Relaxed structures from a DFT study of the etch step Br2(g) → Br (on 1 In) + Br (on 1 P) (Br2 breaking its Br-Br bond) on bare InP(110)

They can include metastable forms and reference structures, such as a clean host or a free molecule. Learned potentials proposed many of the starting structures, and made any amorphous part.

A slab (Br2In30P30), relaxed in r2SCAN+rVV10 with the first 24 atoms held:
62
Lattice="12.4857 0 0 0 11.7716 0 0 0 25" pbc="T T F"
P 2.082 1.655 6
P 6.243 1.657 6.001
P 10.404 1.655 6
P 2.081 7.543 6.002
P 6.243 7.545 6.001
P 10.405 7.543 6.002
In 0 0.414 6.651
In 4.163 0.413 6.651
In 8.323 0.413 6.651
In 0 6.3 6.651
In 4.162 6.301 6.651
In 8.323 6.301 6.651
In 2.083 2.927 8.23
In 6.243 2.928 8.231
In 10.403 2.927 8.23
In 2.08 8.813 8.234
In 6.243 8.815 8.232
In 10.406 8.813 8.234
P 0 4.403 8.308
P 4.162 4.407 8.311
P 8.323 4.407 8.311
P 0 10.293 8.313
P 4.161 10.292 8.313
P 8.325 10.292 8.313
In 0.003 0.007 10.396
In 4.147 0.003 10.387
P 2.079 1.512 10.39
P 6.242 1.481 10.366
P 10.408 1.506 10.389
In 4.163 5.904 10.391
In 8.321 5.896 10.394
In 12.484 5.901 10.386
P 2.081 7.4 10.394
P 6.245 7.403 10.398
P 10.401 7.401 10.397
In 8.337 11.769 10.399
In 2.072 2.931 12.547
In 6.215 2.937 12.466
In 10.417 2.921 12.547
P 4.148 4.417 12.477
P 8.322 4.382 12.468
P 12.483 4.414 12.461
P 0.009 10.297 12.48
P 4.173 10.304 12.46
P 8.325 10.303 12.492
In 2.093 8.818 12.558
In 6.248 8.814 12.571
In 10.408 8.819 12.563
In 0.022 0.417 14.146
In 8.356 0.445 14.134
In 0.009 6.305 14.128
In 8.326 6.285 14.121
In 4.124 0.393 14.158
In 4.173 6.313 14.154
P 2.082 1.695 14.789
P 6.272 1.716 14.774
P 10.435 1.674 14.792
P 2.085 7.55 14.788
P 6.264 7.535 14.79
P 10.405 7.529 14.778
Br 5.534 11.2 16.345
Br 4.753 9.407 17.839

A slab (Br2In30P30), relaxed in r2SCAN+rVV10 with the first 24 atoms held:
62
Lattice="12.4857 0 0 0 11.7716 0 0 0 25" pbc="T T F"
P 2.082 1.655 6
P 6.243 1.657 6.001
P 10.404 1.655 6
P 2.081 7.543 6.002
P 6.243 7.545 6.001
P 10.405 7.543 6.002
In 0 0.414 6.651
In 4.163 0.413 6.651
In 8.323 0.413 6.651
In 0 6.3 6.651
In 4.162 6.301 6.651
In 8.323 6.301 6.651
In 2.083 2.927 8.23
In 6.243 2.928 8.231
In 10.403 2.927 8.23
In 2.08 8.813 8.234
In 6.243 8.815 8.232
In 10.406 8.813 8.234
P 0 4.403 8.308
P 4.162 4.407 8.311
P 8.323 4.407 8.311
P 0 10.293 8.313
P 4.161 10.292 8.313
P 8.325 10.292 8.313
In 4.177 0.003 10.387
In 8.321 0.007 10.395
In 12.473 -0.001 10.399
P 2.083 1.482 10.367
P 6.245 1.513 10.39
P 10.401 1.507 10.389
In 0.002 5.892 10.391
In 4.161 5.903 10.391
In 8.325 5.904 10.389
P 2.078 7.4 10.398
P 6.242 7.402 10.393
P 10.409 7.4 10.397
In 2.109 2.94 12.466
In 6.253 2.931 12.549
In 10.393 2.921 12.549
P 0.002 4.383 12.469
P 4.176 4.418 12.478
P 8.327 4.415 12.463
P 4.15 10.303 12.458
P 8.316 10.297 12.479
P 12.484 10.303 12.49
In 2.076 8.814 12.569
In 6.231 8.818 12.558
In 10.402 8.819 12.562
In 8.301 0.417 14.145
In 12.454 0.444 14.133
In 8.314 6.307 14.129
In 12.484 6.288 14.122
In 4.196 0.391 14.156
In 4.15 6.314 14.154
P 2.051 1.716 14.773
P 6.239 1.692 14.79
P 10.375 1.673 14.793
P 2.06 7.538 14.792
P 10.405 7.531 14.779
P 6.238 7.551 14.789
Br 2.791 11.202 16.347
Br 3.58 9.412 17.838
